{"compound": "OH/H2O-terminated GaN(0001) (3:1 ratio, all surface Ga atoms capped)", "system": "band of the O-H stretch of OH bonded to Ga (2 modes per cell), 1.0 nm² cell", "method": "rev-vdW-DF2", "remark": "not checked against measurements; the slab has an unscreened polarization field", "surface-normal component of the infrared intensity per cell [km/mol]": 14}